First-principles data

formula, space group, theory, result
MgZn5 intermetallic, #65, r²SCAN, (ρλ)_max (worst transport axis) 9.50 ×10⁻¹⁶ Ω m²
Mg4Pd3Pt2 intermetallic, #164, r²SCAN, (ρλ)_max (worst transport axis) 14.1 ×10⁻¹⁶ Ω m²
CaPtCd2, Pnma, r²SCAN, (ρλ)_max (worst transport axis) 20.8 ×10⁻¹⁶ Ω m²
TiVW4, C2/m, r²SCAN, (ρλ)_max (worst transport axis) 9.49 ×10⁻¹⁶ Ω m²; charge-current spin polarization P_j 12 %